Computed values

With r2SCAN meta-GGA, we obtain for rhombohedral BaSrIrMg (R3m) ((0001) biaxial strain, ε∥ = +2.4%, ε⊥ = 0) a density of states within about 0.2 eV of the Fermi level of 0.718 states/eV per atom, an energy relative to the unstrained cell of 10.23 meV/atom and a mean in-plane stress, positive in tension of 1.814 GPa.
With DFT (PBEsol), we obtain for orthorhombic GdY3Cu2O8 (Amm2) (-2% [010] uniaxial strain) a lattice constant a of 5.443 Å, a lattice constant b of 5.309 Å, a lattice constant c of 11.66 Å, a density of 6.692 g/cm³, a mean distance to the nearest neighbour of 2.084 Å and a shortest distance from O to its first shell of neighbours of 1.900 Å.
Calculations on tetragonal K2LiScBr6 (P4/mcc) with DFT (PBEsol) yield an onset of strong absorption (10 per μm) of 2.895 eV, a reflectance at 589 nm of 14.04 %, a refractive index at 589 nm of 2.198, an extinction coefficient at 589 nm of 0.000, a refractive index at 193 nm of 2.203 and an extinction coefficient at 193 nm of 0.764.
Calculations on orthorhombic V11Ir (Immm) with DFT (PBEsol) yield a lowest optical phonon at the zone centre (negative if imaginary) of 143.6 cm⁻¹.
With rVV10, we obtain for BaRuAs (P4/nmm) a lattice constant a of 4.250 Å, a lattice constant c of 9.558 Å, a density of 6.027 g/cm³ and a mean distance to the nearest neighbour of 2.785 Å.
Calculations on orthorhombic NaCuSe (Cmme) ((001) biaxial strain, ε = -1%) with HSE06 hybrid DFT yield a calculated band gap of 2.91 eV.
Calculations on orthorhombic KCaNb2O6 (Cmmm) (+1.5% shear, axes [010] and [001]) with SevenNet-0 (machine-learned potential) yield an energy relative to the unstrained cell of 0.541 meV/atom and a shear stress of 0.879 GPa.
Calculations on trigonal Li3AcAs2 (P-3m1) with DFT (PBEsol) yield an elastic constant C13 of 22.93 GPa, an elastic constant C33 of 116.1 GPa, an elastic constant C44 of 40.09 GPa, a Poisson's ratio (Hill average) of 0.199, a longitudinal speed of sound in a polycrystal of 4.309 km/s and a transverse speed of sound in a polycrystal of 2.643 km/s.
Calculations on orthorhombic LaCu2BiO2Te2 (Cmm2) with r2SCAN meta-GGA yield a volume of 20.0 Å³/atom.
With r2SCAN meta-GGA, we obtain for tetragonal SrCuZnAs2 (I-4m2) a formation energy of -0.65 eV/atom.
With r2SCAN+D3(BJ), we obtain for monoclinic ordered Sr0.5Ca0.5Bi2O4 (Cm) a volume of 17.4 Å³/atom.
Calculations on BeMnS2 (I-42d) with PBEsol+U+SOC yield a largest spin moment on one atom of 4.445 μB and a largest orbital moment on one atom, in size of 0.001 μB.